tetragonal InRu₅Hf₄(0 0 1) surface [P4/mmm, no. 123], slab: large
functional: RPBE
adsorption energy of H2O by RPBE: -0.08 eV
adsorption energy of NH3 by RPBE: -0.08 eV
adsorption energy of H2O less that of NH3 by RPBE: 0.005 eV